First-principles data

According to vdW-DF3-opt2, ThNF (thorium nitride fluoride) (R-3m, rhombohedral) has an E_form of -3.0 eV/atom. At the r²SCAN level, Rb4HfO4 (P-421c) shows an E_form of -2.2 eV/atom. According to r²SCAN, half-Heusler ZrRuSb has an E_form of -0.7 eV/atom. According to r²SCAN, Rb2Cu9S6 (P2) has an E_form of -0.5 eV/atom.